Calculated properties

Q: What does optB88-vdW//rev-vdW-DF2 give for CHCCHCHCO(ads) → CHCCHCHC(ads) + O(ads) on the Ir(100) surface (remark: the same calculation in rev-vdW-DF2 missed its lab check)?
A: The activation barrier relative to the adsorbed reactant is 0.73 eV.